Crystal, Case, Functional, d_min(N_ads-Cu_surf) [Å], Largest change in N-H bond length on adsorption [Å]
NH3 adsorbed on the clean Cu(111) surface, "molecular adsorbate, areal density 1.14 nm⁻²", r²SCAN+rVV10, 2.08, 0.002